Computed values

A (0001)-oriented film of HfSn$_2$ (approximately 13 Å thick) was studied in WC, where its E$_{vac}$ − E$_F$ equals 4.08 eV.

A bismuth dopant on a tantalum site (BiTa) in trigonal TaWSSe$_3$ (P3m1, no. 156) (substitution level 1/4) was studied in PBE+D3(BJ), where its substitution energy E$_{sub}$ equals 4.35 eV.